Computed values

crystal	system	functional	d_C-H [Å]	d_C-N [Å]	height along the surface normal, measured from the adsorbate-free slab's topmost heavy atom [Å]
α-quartz SiO2(0001) with 9.7 geminal silanols per nm²	C atom (in a molecule with no bond to the surface; bonded to 3 H and N; one of 2 alike) of intact adsorbed HNMe2, coverage 0.70 per nm²	r²SCAN+rVV10	1.09	1.47	2.1